Calculated properties

At the HSEsol level, La$_2$Ba$_2$SbAs (space group No. 63) shows an average DOS within approximately ±0.4 eV of the Fermi level of 0.782 states/eV per atom and a ΔE$_{mix}$ vs. I4/mmm BaLaSb and I4/mmm BaLaAs of 15.75 meV atom⁻¹.

According to PBEsol, rock salt LaTe has an average DOS within approximately ±0.4 eV of the Fermi level of 0.655 states/eV per atom, a shear modulus (VRH average) of 23.29 GPa, an E$_{Hill}$ of 62.18 GPa, a single-crystal elastic constant C11 of 162.3 GPa, a single-crystal elastic constant C12 of 13.02 GPa and a single-crystal elastic constant C44 of 7.75 GPa.

According to r²SCAN+SOC, Ca$_5$SbP$_2$ (space group No. 69) has an average DOS within approximately ±0.4 eV of the Fermi level of 0.272 states/eV per atom.

According to PBEsol, a neutral yttrium-site vacancy (14-fold site) in GaY$_3$N (space group No. 63) (supercell of 30 atoms) has an average DOS within approximately ±0.4 eV of the Fermi level of 0.695 states/eV per atom.

At the HSE06 level, a neutral nickel-on-magnesium antisite defect in Ni$_4$MgP$_2$ (space group No. 136) (supercell of 28 atoms) shows an average DOS within approximately ±0.4 eV of the Fermi level of 0.379 states/eV per atom.

According to r2SCAN, AuMnAg$_{14}$ (space group No. 2) has an average DOS within approximately ±0.4 eV of the Fermi level of 0.282 states/eV per atom, a spin polarization near the Fermi level of -10.66 %, a largest atomic spin magnetic moment of 4.476 μB and a ΔE$_{mix}$ vs. C2/m Ag$_7$Au and C2/m Ag$_7$Mn of -10.71 meV atom⁻¹.

According to PBEsol, Zn$_3$PdRh$_2$ (space group No. 123) has an average DOS within approximately ±0.4 eV of the Fermi level of 0.495 states/eV per atom.

At the PBEsol level, MoW$_2$TaN$_4$ (space group No. 187) shows an average DOS within approximately ±0.4 eV of the Fermi level of 0.309 states/eV per atom.

According to AM05, Rh$_{11}$NiMg$_{10}$P$_2$ (space group No. 8) has an average DOS within approximately ±0.4 eV of the Fermi level of 0.358 states/eV per atom.

At the HSE06 level, PdAsO4 (space group I41md) shows an average DOS within approximately ±0.4 eV of the Fermi level of 0.270 states/eV per atom.

At the r²SCAN+SOC level, a neutral carbon-site vacancy (site 1 of 6) in Zr$_2$HfAl$_4$C$_6$ (space group No. 160) (supercell of 52 atoms) shows an average DOS within approximately ±0.4 eV of the Fermi level of 0.079 states/eV per atom.

According to r2SCAN, zinc-site gold in ZnLaSi (space group No. 187) (sublattice concentration 1/8) has an average DOS within approximately ±0.4 eV of the Fermi level of 0.594 states/eV per atom.

At the MS-PBEl level, Zn$_6$PdCo (space group No. 123) shows an average DOS within approximately ±0.4 eV of the Fermi level of 0.468 states/eV per atom.

According to r²SCAN+rVV10, arsenic-site aluminum (site 2 of 3) in CuCo$_3$La$_2$As$_4$ (space group No. 115) (Al doping level: 5%) has an average DOS within approximately ±0.4 eV of the Fermi level of 0.432 states/eV per atom, a spin polarization near the Fermi level of -5.72 %, a cell spin magnetic moment of 6.781 μB and a largest atomic spin magnetic moment of 1.677 μB.

According to r2SCAN, Ti3C (space group Immm) has an average DOS within approximately ±0.4 eV of the Fermi level of 0.840 states/eV per atom.

According to HSE06, nitrogen-site phosphorus in MAX-phase InZr$_2$N (P doping level: 25%) has an average DOS within approximately ±0.4 eV of the Fermi level of 0.345 states/eV per atom.